First-principles data

alpha-Al2O3 [R-3c, No. 167], C-for-Al substitution complexed with an Al-site vacancy, charge -1, spin 1/2, about C1 symmetry, nucleus: Al with 6 O at 1.83 to 1.98 Å, 1.93 Å from the atom with the most spin
functional: r2SCAN on HSE06 geometries
remark: the isotropic part lacks core polarization
isotropic component of the aluminum-27 hyperfine interaction: -15.5 MHz
axial part b of the aluminum-27 hyperfine interaction (A∥ = A_iso + 2b): 1.11 MHz

wurtzite AlN [P63mc], interstitial H next to interstitial N, charge +1, spin 1/2, about C1 symmetry, nucleus: Al with 4 N at 1.84 to 1.88 Å, 1.86 Å from the atom with the most spin
functional: HSE06
remark: the isotropic part lacks core polarization
isotropic component of the aluminum-27 hyperfine interaction: -22.4 MHz
axial part b of the aluminum-27 hyperfine interaction (A∥ = A_iso + 2b): 0.49 MHz